Simulation summary

Calculations on the (010) surface of AuGaS2 (Cc) (12.6 Å film) with HISS yield a computed minimum direct energy gap of 2.967 eV.